Computed values

According to r²SCAN, Cl substituting for S in a sheet of MoSSe (1 in 12) (remark: doubtful) has a ΔE$_{sub}$ of 1.02 eV.
At the PBEsol level, CuAlF$_6$ (R-3) shows an elastic modulus C$_{33}$ of 142.0 GPa, an elastic modulus C$_{44}$ of 75.04 GPa, a VRH Poisson's ratio of 0.129, a polycrystalline P-wave velocity of 5.521 km s⁻¹, a S-wave velocity of the polycrystalline material of 3.604 km s⁻¹ and a Debye temperature Θ$_D$ from the average sound velocity of 530.9 K.
According to PBEsol, the (101) surface of Au2Sn (I4/mmm) (13.6 Å film) has a WF of 4.38 eV.
According to r2SCAN+SOC, TiNb$_2$Si$_6$ (C222) has an E$_f$ of -0.54 eV per atom.
At the r²SCAN level, Nb$_2$S (P4/nmm) shows an a of 3.342 Å, a cell length c of 9.410 Å, a mass density of 6.885 g cm⁻³, a mean nearest-neighbor separation of 2.579 Å and a minimum distance between any two atoms of 2.539 Å.
According to rev-vdW-DF2, WReS$_2$Se$_2$ (Cm) has a calculated E$_{gap}$ of 0.00 eV.
According to PBEsol, Ta5Mo2 (C2/m) has a DOS within ~0.2 eV of E$_F$ of 0.880 states/eV per atom, a VRH shear modulus G of 79.50 GPa, an E$_{VRH}$ of 213.4 GPa, a VRH Poisson's ratio of 0.342, a polycrystalline P-wave velocity of 4.642 km s⁻¹ and a S-wave velocity of the polycrystalline material of 2.273 km s⁻¹.
According to vdW-DF2, a substitutional antimony dopant (Sb$_{\mathrm{Pt}}$) in fcc platinum (1 out of 27) has a DOS within ~0.4 eV of E$_F$ of 1.589 states/eV per atom.
At the PBEsol+DMFT level, CsRbMgCrH$_6$ (P3m1) shows a maximum PM-phase persistent d-shell moment of 2.225 μB and an instantaneous d-shell moment (maximum over sites) of 2.509 μB.
According to r²SCAN, the (100) surface of SrZnO2 (Pna21) (9.4 Å film) has a conduction band minimum below the vacuum level of 1.36 eV.
At the r²SCAN level, Cd substituting for Bi in Zr6PdBi2 (P31m) (1 in 6) shows a ΔE$_{sub}$ of 1.39 eV.
At the PBEsol+DMFT level, the (110) surface of CrMn$_2$Ni (Fm-3m) (thickness t = 8.0 Å) shows a maximum PM-phase persistent d-shell moment of 3.477 μB and an instantaneous d-shell moment (maximum over sites) of 3.650 μB.
At the PBEsol level, a (001) film of Cu2Al (about 11 Å thick) shows a DOS within ~0.2 eV of E$_F$ of 0.277 states/eV per atom.
According to r2SCAN+rVV10, I substituting for S (site 6 of 7) in Ta3WS7Se (Cm) (1 in 21) has a DOS within ~0.4 eV of E$_F$ of 0.471 states/eV per atom.
At the EV93 level, the (110) surface of OsAl (Pm-3m) (6.4 Å film) shows a WF of 4.38 eV.
According to N12, Zn substituting for Na (site 1 of 2) in Na2NiGaF7 (Imma) (1 in 8) (remark: not the ground state; doubtful: it includes the strain energy of another functional's geometry) has a ΔE$_{sub}$ of 2.82 eV.